Computed values

| crystal | symmetry | system | method | remark | E_vac − E_VBM [eV] |
|---|---|---|---|---|---|
| CdZn4S3Se2(100) slab | I-4m2, no. 119 | 7.8 Å thin film | GGA-PBEsol | - | 5.55 |
| HgI2 | - | neutral Hg vacancy in a sheet, 24-atom cell | HISS | doubtful | 7.20 |